Calculated properties

formula; system; theory; remark; ¹¹⁵In quadrupolar coupling constant C_Q [MHz]
amorphous InGaZnO₄; "In atom (bonded to 6 O; 2.67 Å from the defect) at interstitial H (charge -1; as a hydroxyl; nearest metals Ga at 2.5 Å, In at 2.7 Å, In at 2.9 Å, In at 2.9 Å and Zn at 3.0 Å)"; LAK on r2SCAN geometries; "such values missed their lab check, which had only other elements; a learned potential made the glass; it may ionize in a larger cell; metals trap two of the electrons, and in HSE06 such forms are almost never as stable as charge +1; includes a lasting rearrangement of the glass"; -211